Computed values

BaDy2NiO5 (Immm) / r²SCAN+U (remark: 4f levels left out) / computed band gap E_g: 2.7 eV
pyrochlore In2Ru2O7 / DFT (r2SCAN) / average volume per atom: 11 A^3/atom